DFT results

1. InAlBSb3 (space group Pmn21): PET-OMAD-S (machine-learned potential) VRH shear modulus G 28.27 GPa, Young's modulus E in the Hill approximation 72.67 GPa, Poisson's ratio (Voigt–Reuss–Hill average) 0.285, H_V (empirical estimate) 4.268 GPa, longitudinal acoustic velocity (polycrystalline average) 4.152 km s⁻¹, transverse elastic wave velocity in the polycrystal 2.276 km s⁻¹
2. MnSnNi10 (space group C2/m): SOGGA calculated bandgap energy 0.00 eV
3. orthorhombic HgZn2S3 (space group #44): r2SCAN (remark: without LO-TO splitting) highest optical phonon frequency at Γ 328 cm-1
4. tetragonal MgPtPd2 (space group #123), (001) in-plane biaxial strain of +1%: r2SCAN lattice parameter along the a axis 3.991 Å, length of lattice vector c 3.832 Å, ρ_calc 11.76 g/cc, average nearest-neighbor distance 2.767 Å, distance from platinum to the closest atom in its first coordination shell 2.767 Å, maximum distance from Pt to its first-shell neighbors 2.822 Å
5. BaSrTa4O12 (space group P2/m): PBEsol Debye temperature from elastic wave velocities 394.3 K
6. TlScF6 (space group R-3), +3.6% uniaxial strain along [0001]: PBEsol strain energy 1.925 meV/atom, uniaxial stress (tension positive) 1.179 GPa
7. orthorhombic ZrSn2 (space group #63): MACE-MPA-0 (machine-learned potential) lowest optical phonon frequency at Γ (imaginary shown as negative) 73.69 cm-1
8. TaMo3N4 (space group P-3m1): r²SCAN+SOC cell volume per atom 10.2 A^3/atom
9. hexagonal BaPdAs (space group #187): HSE06 cell volume per atom 26.2 A^3/atom
10. tetragonal RuCuZn (space group #129), using the RuCuAl cell parameters: vdW-DF-cx DOS within ~0.2 eV of E_F 0.298 states/eV per atom
11. Hg5S4Te (space group I-4): Stillinger-Weber (force field) (remark: without LO-TO splitting) highest optical phonon frequency at Γ 344 cm-1
12. triclinic NBrCl (space group #2): vdW-DF-cx calculated bandgap energy 1.44 eV
13. Mg3Cd3SeTe5 (space group P3m1): PBEsol (remark: without LO-TO splitting) highest optical phonon frequency at Γ 273 cm-1
14. tetragonal K2NaLuF6 (space group #87): HISS+SOC calculated bandgap energy 9.28 eV
15. CoNi5 (space group Cmmm), on the lattice of CoCu5: PET-OMat-S (machine-learned potential) (remark: without LO-TO splitting) highest optical phonon frequency at Γ 236 cm-1
16. monoclinic Zn3CdO2S2 (space group #5), (001) in-plane biaxial strain of +2%: r²SCAN+D4 calculated E_g^dir 1.306 eV